Calculated properties

La4CoGa12 in Im-3m / r²SCAN / nearest neighbours (Co–Ga): 2.52 Å / nearest neighbours (Ga–Ga): 2.92 Å / nearest neighbours (La–Ga): 3.13 Å
Y2Sc3Pt2 in C2/m / r²SCAN / nearest neighbours (Sc–Pt): 2.73 Å / nearest neighbours (Y–Pt): 2.96 Å
DyZnPO in R-3m / r²SCAN / nearest neighbours (Dy–O): 2.24 Å / nearest neighbours (Zn–P): 2.36 Å
ZnGa2Se2S2 in P1 / r²SCAN / nearest neighbours (Ga–S): 2.29 Å / nearest neighbours (Zn–S): 2.34 Å / nearest neighbours (Ga–Se): 2.41 Å
CsRa2I5 in Immm / r2SCAN+rVV10 / nearest neighbours (Ra–I): 3.40 Å / nearest neighbours (Cs–I): 4.21 Å
SrZn2Ge2 in P4/nmm / r²SCAN / nearest neighbours (Zn–Ge): 2.48 Å / nearest neighbours (Sr–Ge): 3.32 Å
BaCa3Zn in P2_1/m / r²SCAN / nearest neighbours (Zn–Zn): 2.56 Å / nearest neighbours (Ca–Zn): 3.17 Å / nearest neighbours (Ba–Ca): 4.15 Å
Sc2I2Br in C2/m / r2SCAN+rVV10 / nearest neighbours (Sc–Br): 2.63 Å / nearest neighbours (Sc–I): 2.86 Å
RbSbP2S6 in P2_1 / r2SCAN+rVV10 / nearest neighbours (P–S): 1.96 Å / nearest neighbours (Sb–S): 2.55 Å / nearest neighbours (Rb–S): 3.30 Å
K4Y3NpS8 in R-3m / r2SCAN+rVV10 / nearest neighbours (Y–S): 2.76 Å / nearest neighbours (Np–S): 2.81 Å / nearest neighbours (K–S): 3.14 Å
Y6AuSe5 in C2/m / r²SCAN / nearest neighbours (Y–Au): 2.83 Å / nearest neighbours (Y–Se): 2.90 Å
Zr2Co2Sn in P4/mbm / r²SCAN / nearest neighbours (Co–Co): 2.39 Å / nearest neighbours (Zr–Co): 2.70 Å / nearest neighbours (Co–Sn): 2.86 Å
CaAgBi in P6_3/mmc / r2SCAN+rVV10 / nearest neighbours (Ag–Bi): 2.78 Å / nearest neighbours (Ca–Ag): 3.42 Å
RbMgInP2 in C2/m / r2SCAN+rVV10 / nearest neighbours (Mg–P): 2.54 Å / nearest neighbours (In–P): 2.55 Å / nearest neighbours (Rb–P): 3.38 Å
Pd2Pt3Zn3 in Immm / r²SCAN / nearest neighbours (Pd–Zn): 2.59 Å / nearest neighbours (Pt–Zn): 2.64 Å
C8H7KO2Se in P21/c / r2SCAN+rVV10 / nearest neighbours (H–C): 1.08 Å / nearest neighbours (C–O): 1.24 Å / nearest neighbours (C–C): 1.39 Å / nearest neighbours (C–Se): 1.88 Å / nearest neighbours (K–O): 2.71 Å
SrLa3Zn2 in P4/mmm / r²SCAN / nearest neighbours (La–Zn): 3.20 Å / nearest neighbours (Sr–Sr): 3.84 Å
Ti2O(PO4)2·H2O in P21 / r²SCAN / nearest neighbours (H–O): 0.98 Å / nearest neighbours (P–O): 1.53 Å / nearest neighbours (Ti–O): 1.79 Å
MnCuAs in Pnma / r²SCAN / nearest neighbours (Cu–As): 2.44 Å / nearest neighbours (Mn–As): 2.56 Å
Sc3PtCu2In3 in P-62m / r²SCAN / nearest neighbours (Cu–In): 2.68 Å / nearest neighbours (Pt–In): 2.74 Å / nearest neighbours (Sc–Pt): 2.90 Å
Na2BaOTe in P4/mmm / r2SCAN+rVV10 / nearest neighbours (Na–O): 2.45 Å / nearest neighbours (Ba–O): 2.57 Å / nearest neighbours (Ba–Te): 3.46 Å
C10H6Cl2N2O2 in P2_1/c / r2SCAN+rVV10 / nearest neighbours (C–H): 1.08 Å / nearest neighbours (C–N): 1.29 Å / nearest neighbours (C–O): 1.37 Å / nearest neighbours (C–Cl): 1.81 Å
EuCmO4 in R-3m / r²SCAN / nearest neighbours (Cm–O): 2.21 Å / nearest neighbours (Eu–O): 2.38 Å
Ag2Zr(SeO3)2F2 in Cmce / r²SCAN / nearest neighbours (Se–O): 1.68 Å / nearest neighbours (Zr–O): 2.14 Å / nearest neighbours (Zr–F): 2.18 Å / nearest neighbours (Ag–O): 2.35 Å